Simulation summary

crystal, system, functional, remark, estimated final outward KE of ejected S following a recoil of 6.759 eV [eV], estimated final outward KE of ejected S following a recoil of 9.159 eV [eV]
initially clean Mo(110) surface with S at a coverage of 1.2 × 10¹⁴ cm⁻², "recoil ejection of S from the surface, 0.84 nm² slab at 0 K, outermost S launched along the outward normal, 4 bonds to substrate Mo", r2SCAN molecular dynamics, not checked against measurements, 0.15, 2.68